First-principles data

| Compound | Symmetry | Functional | Result |
|---|---|---|---|
| Ba<sub>2</sub>PtAgN | No. 123 | HSE06 | lowest zone-centre optic mode frequency (negative when imaginary) 39.06 cm^-1 |
| Hf<sub>2</sub>ZrTa<sub>3</sub>Fe<sub>6</sub> | No. 65 | PBEsol | K<sub>0</sub> 206 GPa |
| Ti<sub>3</sub>WAu<sub>2</sub> | No. 123 | WC | density of states N(E) averaged over approximately E<sub>F</sub> ± 0.2 eV 0.990 states/eV per atom; spin polarization around the Fermi energy 6.31 % |
| Pt3Te2 | R32 | PBEsol | density of states N(E) averaged over approximately E<sub>F</sub> ± 0.2 eV 0.308 states/eV per atom; Voigt–Reuss–Hill shear modulus 37.71 GPa; Hill Young's modulus E<sub>H</sub> 102.7 GPa; elastic stiffness constant C<sub>11</sub> 187.5 GPa; elastic stiffness constant C<sub>12</sub> 116.5 GPa; elastic stiffness constant C<sub>13</sub> 78.66 GPa |